Simulation summary

With r2SCAN-D4//ωB97X-D3(BJ), we obtain for the gas-phase ion-pair formation e⁻ + GaBr3(NCMe) → GaBr3⁻ + MeCN⁺ + e⁻ (NCMe: acetonitrile) (remark: not checked against measurements) a 0 K thermochemical threshold energy of 10.39 eV.

With CCSD(T)//ωB97X-D3(BJ), we obtain for the ionizing collision of an electron with a free TeOBr molecule producing TeBr + O⁺ + 2e (remark: not checked against measurements) a 0 K thermochemical threshold energy of 17.05 eV.

Calculations on the gas-phase dissociative electron attachment e⁻ + GeCl2(PMe3) → GeCl2⁻ + PMe3 with PBE0-D3(BJ)//ωB97X-D3(BJ) (remark: not checked against measurements) yield a 0 K thermochemical threshold energy of -0.23 eV.

With B2GP-PLYP-D3(BJ)//ωB97X-D3(BJ), we obtain for the ionizing collision of an electron with a free MoFCl2 molecule producing MoCl2 + F⁺ + 2e (remark: not checked against measurements) a 0 K thermochemical threshold energy of 22.59 eV.

With r2SCAN-D4//ωB97X-D3(BJ), we obtain for the gas-phase dissociative electron attachment e⁻ + WOCl4(OMe2) → WCl4(OMe2) + O⁻ (remark: not checked against measurements) a 0 K thermochemical threshold energy of 4.80 eV.

With B2GP-PLYP-D3(BJ)//ωB97X-D3(BJ), we obtain for the gas-phase ion-pair formation e⁻ + TiF4(py) → TiF4⁻ + pyridine⁺ + e⁻ (py: pyridine) (remark: not checked against measurements) a 0 K thermochemical threshold energy of 8.40 eV.

With ωB97M-V//ωB97X-D3(BJ), we obtain for the gas-phase dissociative ionization e⁻ + PhSH → C6H5S⁺ (SMILES [S]c1ccccc1) + H + 2 e⁻ (parent molecule: benzenethiol) (remark: not checked against measurements; a ground state's spin is unsure) a 0 K thermochemical threshold energy of 11.79 eV.

Calculations on the gas-phase dissociative ionization e⁻ + HBr → Br + H⁺ + 2 e⁻ with PBE0-D3(BJ)//ωB97X-D3(BJ) (remark: not checked against measurements) yield a 0 K thermochemical threshold energy of 17.25 eV.

With B2GP-PLYP-D3(BJ)//ωB97X-D3(BJ), we obtain for the ion-pair process e⁻ + Fe(CO)2(NO)2 → [Fe(CO)(NO)2]⁻ + [CO]⁺ + e⁻ (gas phase) (remark: not checked against measurements) a 0 K thermochemical threshold energy of 13.79 eV.

With CCSD(T)//ωB97X-D3(BJ), we obtain for the gas-phase dissociative ionization e⁻ + FeI2(CO) → FeI2⁺ + CO + 2 e⁻ (remark: not checked against measurements; a ground state's spin is unsure) a 0 K thermochemical threshold energy of 9.72 eV.

Calculations on the gas-phase dissociative ionization e⁻ + Si(OH)3(OMe) → Si(OH)2(OMe) + OH⁺ + 2 e⁻ with CCSD(T)//ωB97X-D3(BJ) (remark: not checked against measurements) yield a 0 K thermochemical threshold energy of 18.85 eV.

Calculations on the electron-induced dipolar dissociation of gaseous MgClI into Cl⁻ and MgI⁺ with CCSD(T)//ωB97X-D3(BJ) (remark: not checked against measurements) yield a 0 K thermochemical threshold energy of 8.61 eV.

Calculations on the gas-phase dissociative electron attachment e⁻ + Ge(vinyl)3 → Ge(vinyl)2⁻ + C2H3 with B2GP-PLYP-D3(BJ)//ωB97X-D3(BJ) (remark: not checked against measurements) yield a 0 K thermochemical threshold energy of 1.40 eV.

With ωB97M-V//ωB97X-D3(BJ), we obtain for the gas-phase dissociative electron attachment e⁻ + FeI(CO) → Fe(CO) + I⁻ (remark: not checked against measurements; a ground state's spin is unsure) a 0 K thermochemical threshold energy of 0.81 eV.

Calculations on the gas-phase dissociative electron attachment e⁻ + Si(NMe2)(OMe) → Si(OMe)⁻ + NMe2 with r2SCAN-D4//ωB97X-D3(BJ) (remark: not checked against measurements) yield a 0 K thermochemical threshold energy of 3.09 eV.

With ωB97M-V//ωB97X-D3(BJ), we obtain for the dissociative attachment process e + C2N2 → N + NCC⁻ in the gas phase (parent molecule: cyanogen) (remark: not checked against measurements) a 0 K thermochemical threshold energy of 5.80 eV.

Calculations on the gas-phase ion-pair formation e⁻ + AlMe2(NH2) → AlMe2⁺ + NH2⁻ + e⁻ with B2GP-PLYP-D3(BJ)//ωB97X-D3(BJ) (remark: not checked against measurements) yield a 0 K thermochemical threshold energy of 10.11 eV.

With PBE0-D3(BJ)//ωB97X-D3(BJ), we obtain for the gas-phase ion-pair formation e⁻ + Co(CO)2 → Co(CO)⁻ + CO⁺ + e⁻ (remark: not checked against measurements; the double hybrid and the other functionals disagree) a 0 K thermochemical threshold energy of 14.99 eV.

Calculations on the gas-phase ion-pair formation e⁻ + SiCpCl3 → SiCl3⁻ + Cp⁺ + e⁻ with ωB97M-V//ωB97X-D3(BJ) (remark: not checked against measurements) yield a 0 K thermochemical threshold energy of 8.54 eV.

Calculations on the gas-phase dissociative ionization e⁻ + FeCpCl → FeCl⁺ + Cp + 2 e⁻ with B2GP-PLYP-D3(BJ)//ωB97X-D3(BJ) (remark: not checked against measurements) yield a 0 K thermochemical threshold energy of 11.76 eV.

With B2GP-PLYP-D3(BJ)//ωB97X-D3(BJ), we obtain for the gas-phase dissociative ionization e⁻ + IrCp(CO) → Ir(CO)⁺ + Cp + 2 e⁻ (remark: not checked against measurements; a ground state's spin is unsure) a 0 K thermochemical threshold energy of 12.00 eV.

Calculations on the gas-phase dissociative ionization e⁻ + GaEtCl → GaCl⁺ + C2H5 + 2 e⁻ with r2SCAN-D4//ωB97X-D3(BJ) (remark: not checked against measurements) yield a 0 K thermochemical threshold energy of 10.52 eV.

Calculations on the gas-phase dissociative ionization e⁻ + Zr(vinyl)Cl3 → Zr(vinyl)Cl2 + Cl⁺ + 2 e⁻ with CCSD(T)//ωB97X-D3(BJ) (remark: not checked against measurements) yield a 0 K thermochemical threshold energy of 17.80 eV.

Calculations on the electron-induced dipolar dissociation of gaseous SiH2(OH) into H⁻ and SiH(OH)⁺ with ωB97M-V//ωB97X-D3(BJ) (remark: not checked against measurements) yield a 0 K thermochemical threshold energy of 10.17 eV.

Calculations on the electron-induced dipolar dissociation of gaseous SiHI into H⁻ and SiI⁺ with r2SCAN-D4//ωB97X-D3(BJ) (remark: not checked against measurements) yield a 0 K thermochemical threshold energy of 9.58 eV.

With r2SCAN-D4//ωB97X-D3(BJ), we obtain for the gas-phase dissociative ionization e⁻ + GeMeBr → GeBr⁺ + CH3 + 2 e⁻ (remark: not checked against measurements) a 0 K thermochemical threshold energy of 9.88 eV.

With CCSD(T)//ωB97X-D3(BJ), we obtain for electron-impact dissociative attachment of CH3F gas forming CH2F and H⁻ (remark: not checked against measurements) a 0 K thermochemical threshold energy of 3.57 eV.

With r2SCAN-D4//ωB97X-D3(BJ), we obtain for the gas-phase dissociative electron attachment e⁻ + Co(acac) → Co + acac⁻ (acac: acetylacetonato) (remark: not checked against measurements) a 0 K thermochemical threshold energy of 1.15 eV.

Calculations on the gas-phase dissociative electron attachment e⁻ + CHF2CHF → CHF2CH + F⁻ (parent molecule: 1,2,2-trifluoroethyl radical) with B2GP-PLYP-D3(BJ)//ωB97X-D3(BJ) (remark: not checked against measurements) yield a 0 K thermochemical threshold energy of 1.78 eV.

Calculations on the gas-phase ion-pair formation e⁻ + 2-C4F6 → CF3CCCF2⁺ + F⁻ + e⁻ (parent molecule: hexafluoro-2-butyne) with ωB97M-V//ωB97X-D3(BJ) (remark: not checked against measurements) yield a 0 K thermochemical threshold energy of 10.14 eV.

Calculations on the gas-phase dissociative electron attachment e⁻ + WOCl4(SMe2) → WOCl3(SMe2)⁻ + Cl with r2SCAN-D4//ωB97X-D3(BJ) (remark: not checked against measurements) yield a 0 K thermochemical threshold energy of 0.90 eV.

Calculations on the gas-phase reaction e + AlCl2(NH2) → NH2⁺ + AlCl2 + 2e with CCSD(T)//ωB97X-D3(BJ) (remark: not checked against measurements) yield a 0 K thermochemical threshold energy of 15.73 eV.